orthorhombic Ca$_{2}$Ni$_{3}$Ga$_{5}$ intermetallic (Ibam) | r2SCAN | atomic volume 17 Å³/atom